First-principles data

Formula, Symmetry, System, Theory, Remark, Result, lab value
AlB2Mn6, I4/mcm, -, r2SCAN meta-GGA, -, density 6.34 g/cm³; energy above competing phases 176 meV/atom; cohesive energy 4.03 eV/atom; states at Fermi level 0.39 per eV per atom, -
Au2P2Rb2Se6, C2/m, -, r²SCAN+rVV10, -, net moment 0.00 μB per atom, -
La2I3, P-3m1, -, r²SCAN+rVV10, the magnetic order is undecided, largest atomic moment 0.14 μB; magnetisation 0.00 T; size of the spin polarisation at Fermi level 0.0 %; lead of parallel spins over the best other order -1 meV per magnetic atom, -
ClLi7N2, C2/m, -, r2SCAN meta-GGA, -, density 1.64 g/cm³; energy above competing phases 51 meV/atom; cohesive energy 2.92 eV/atom, -
CrRh, P4/mmm, -, r2SCAN meta-GGA, -, bulk modulus 185 GPa, -
CoO6RuSr2, P-1, -, r2SCAN meta-GGA, -, largest atomic moment 2.80 μB; magnetisation 0.00 T, -
cubic perovskite AgF3Mg, -, -, r2SCAN meta-GGA, -, energy of formation -2.76 eV per atom, -
Fe2S7Sb2Sr8, C2/m, -, r²SCAN+rVV10, -, density 4.20 g/cm³; cohesive energy 4.67 eV/atom; states at Fermi level 0.097 per eV per atom, -
K3O2Tl, P-4m2, -, HSE06 hybrid DFT, -, calculated least direct gap 2.49 eV, -
Os2P2Y, I4/mmm, -, DFT (PBE), -, energy of formation -0.76 eV per atom, -
Fe2O4Sr, F-43m, -, r²SCAN+U, -, net moment 0.00 μB per atom, -
Ru2ZrSn, Fm-3m, -, DFT (PBE), -, density 10.10 g/cm³; cohesive energy 6.29 eV/atom; states at Fermi level 0.05 per eV per atom, -
BaHfSSe2, Pnma, -, r²SCAN+rVV10, -, net moment 0.00 μB per atom, -
BLaN2, R-3c, -, DD-RSH-CAM with spin-orbit coupling, -, calculated excess of the least direct gap over the band gap by DD-RSH-CAM 0.00 eV, -
CaIrSb, Pnma, -, r2SCAN meta-GGA, -, shear modulus 38 GPa; Young's modulus 102 GPa, -
Cr3Te4, R-3m, -, r²SCAN+rVV10, the magnetic order is undecided, net moment 1.43 μB per atom, "Cr3Te4 (monoclinic, C2/m): saturation moment per atom = 0.986 μB"
AgKO, Cmc21, -, HSE06 hybrid DFT, -, calculated band gap 2.58 eV, -
Fr2MnO6Te, P-3m1, -, r²SCAN+U, -, volume 19.6 Å³ per atom, -
Ge3Lu2Ni, P6/mmm, compare: mixture, PBEsol against the same mixture, -, energy in PBEsol above the mixture of its competing phases 65 meV per atom, -
SrPd2GaGe, I4mm, -, r2SCAN meta-GGA, -, net moment 0.00 μB per atom, -
RbRuSe2, C2/c, -, r2SCAN meta-GGA, -, density 4.84 g/cm³; energy above competing phases 72 meV/atom; cohesive energy 3.72 eV/atom, -
beryllium carbonate, C2221, -, r²SCAN0, -, volume 9.4 Å³ per atom, -
KORb, R-3m, -, vdW-DF3-opt2, -, volume 25.6 Å³ per atom, -
lithium imide, Pnma, -, DFT (PBE), -, calculated band gap 2.17 eV, -